Simulation summary

Calculations on SrPtBi [P-6m2] with r²SCAN+rVV10 yield a bare conduction-electron plasma energy Ep of 4.38 eV, an unscreened plasma energy (minimum over polarisation directions) of 4.14 eV, a lowest plasmon excitation energy of 11.19 eV, a fraction of incident sunlight absorbed by an opaque specimen of 51 %, a light transmittance τv of a 10 nm layer of 43 % and a spectral extent of optical hyperbolicity of 0.00 eV.

With r²SCAN, we obtain for CaPt2Au10 [Fmmm] a bare conduction-electron plasma energy Ep of 4.77 eV, an unscreened plasma energy (minimum over polarisation directions) of 4.05 eV, a plasmonic quality factor −ε1/ε2 at 633 nm of 0.36, a fraction of incident sunlight absorbed by an opaque specimen of 37 %, a light transmittance τv of a 10 nm layer of 27 % and a spectral extent of optical hyperbolicity of 0.00 eV.